First-principles data

Ca2CuFeO3Se in P4/nmm, (001) surface, ending in half a plane of Cu over Se, from the bulk band edges / r2SCAN / ionization potential (IP) 5.14 eV
AgPtAsS2 in Cmc21, (100) surface, ending in AgPtAsS2 over AgPtAsS2, from the bulk band edges / HSE06 / ionization potential (IP) 5.84 eV
high-temperature La2WO6, (110) face, O-terminated, with 2 O, a half-occupied layer of W, La2O, 2 O, O and LaO2 beneath, from the bulk band edges / HSE06 / ionization potential (IP) 7.39 eV
Ba3InP3 in Pnma, (101) surface, ending in Ba (out of Ba2P) over BaP (out of Ba2P) and P, from the bulk band edges / HSE06 / ionization potential (IP) 2.64 eV